| Compound | Space group | Theory | Result |
|---|---|---|---|
| ZrCd2 | I4/mmm | PBEsol | bulk modulus K 90 GPa |
| ReRuB | Cmmm | r2SCAN, with independent particles | optical constant k of the film at 365 nm 2.88; thin-film refractive index (n) at λ = 365 nm 2.60 |